Calculations on diffusion of the Cu vacancy along the metastable form of the Σ5 (310)[001] symmetric tilt grain boundary in θ-CuAl2 with RPBE (remark: not checked against measurements; metastable, as the host can rebuild around the defect) yield a defect segregation energy, E_seg, from the CuAl2 bulk to the boundary (negative for attraction) of -0.36 eV.